First-principles data

* Zn7Se6Te (R3m): MACE-MPA-0 (machine-learned potential) formation energy -0.68 eV/atom
* Cs4PtO4 (C2/m): r2SCAN shortest distance from O to its first shell of neighbours 1.947 Å, longest distance from O to its first shell of neighbours 1.947 Å
* Sc6Zn5In (Cmmm): PET-MAD-S 1.6 (machine-learned potential) lowest optical phonon at the zone centre (negative if imaginary) 60.62 cm⁻¹
* RuN3O3Br (P6_3mc): DD-RSH-CAM+SOC calculated smallest direct gap 3.804 eV